DFT results

We ran HSE06 hybrid DFT on Sc6CuAuAl4 in I4/mmm, No. 139 (remark: doubtful: the cell and its end members may not have kept one structure) and found that its energy of mixing from Sc3CuAl2 and Sc3AuAl2 in the P4/mmm structure is -3.794 meV/atom.